Calculated properties

Q: What does a mean-field microkinetic model on RPBE//rev-vdW-DF2 (worse than guessing on published processes) give for Mo2N thermal ALD using MoO2Cl2 as the first precursor and (CH3)3CNH2 as the second, on the Mo/N-terminated β-Mo2N(001) substrate (doses: 10 Pa for 2 s then 100 Pa for 10 s, with 5 s purges) (remark: this model missed its lab check; the model lacks some of a nitride's states, so a lack of growth may be false; no growth of Mo2N; that may be false, as this functional puts deposition too far uphill)?
A: The net Mo deposition per ALD cycle at 100 °C is 0.00 atoms/nm², the net N deposition per ALD cycle at 100 °C is 0.00 atoms/nm², the net Mo deposition per ALD cycle at 200 °C is 0.00 atoms/nm², the net N deposition per ALD cycle at 200 °C is 0.00 atoms/nm², the net Mo deposition per ALD cycle at 300 °C is 0.00 atoms/nm² and the net N deposition per ALD cycle at 300 °C is 0.00 atoms/nm².

Q: What does a mean-field microkinetic model on optB88-vdW//rev-vdW-DF2 (worse than guessing on published processes) give for MoSi2 thermal ALD using MoF5 as the first precursor and SiH3N(CH3)2 as the second, on the Mo/Si-terminated tetragonal MoSi2(110) substrate (doses: 10 Pa for 2 s then 100 Pa for 10 s, with 5 s purges) (remark: this model missed its lab check; growth from the precursor alone may be false; some by-products' volatility is assumed; saturation is unsure, as dense layers rebuild the surface; no growth of MoSi2, with solid C favoured; that may be false, as this functional puts deposition too far uphill)?
A: The net Mo deposition per ALD cycle at 100 °C is 0.026 atoms/nm² and the net Si deposition per ALD cycle at 100 °C is 0.051 atoms/nm².